At the SG4 level, AlZn2Y4Mg (space group R-3m, No. 166) shows a mean density of states in a window of roughly ±0.2 eV centred on E_F of 0.986 states/eV per atom.
At the HSEsol+SOC level, Pb3C2Ge (space group Imm2) shows a mean density of states in a window of roughly ±0.2 eV centred on E_F of 0.089 states/eV per atom.